{"formula": "Sb2 Se1 Te2", "sg": "R3m, #160", "case": "freestanding sheet, 2 monolayers", "xc": "MACE-MPA-0+D3(BJ) (machine-learned potential)", "energy of cleavage [J m-2]": 0.51}
{"formula": "rutile SnO2", "sg": "P42/mnm", "xc": "PBE0@PBE", "theoretical largest energy gap near the Fermi level [eV]": 3.486, "theoretical energy gap between occupied and unoccupied states [eV]": 3.486, "experiment": "band gap 3.6 eV (tetragonal)"}
{"formula": "Se4 Sn1 Ti1", "sg": "P3̄m1, #164", "case": "antimony dopant on a selenium site (SbSe) (next to 3 Ti), 1 out of 16", "xc": "vdW-DF-cx", "remark": "doubtful: it includes the strain energy of another functional's geometry", "ΔE_sub [eV]": 1.72}
{"formula": "ordered BiBr₀.₅Cl₂.₅", "case": "freestanding sheet", "xc": "PBE+D3(BJ)", "remark": "doubtful", "EA [eV]": 4.17}
{"formula": "In", "sg": "Im-3m", "case": "(111) surface, 20.4 Å film", "xc": "DFT (PBE)", "theoretical band gap [eV]": 0.00, "experiment": "bulk In (I4/mmm): band gap 0 eV (a metal, no gap)"}
{"formula": "MgTe", "sg": "P63mc", "case": "(10-10) surface, 3.9 Å film", "xc": "DFT (PBEsol)", "E_vac − E_VBM [eV]": 5.84}
{"formula": "tetragonal zirconium oxide", "xc": "DFT (PBE)", "lattice parameter along the a axis [Å]": 3.623, "c lattice constant [Å]": 5.280, "experiment": "a = 5.11 Å (tetragonal, face-centred fluorite-type cell)"}
{"formula": "S1 Se1 Sn1", "sg": "Cm, #8", "case": "freestanding sheet, 2 monolayers", "xc": "r2SCAN+D3(BJ)", "remark": "doubtful", "EA [eV]": 5.30}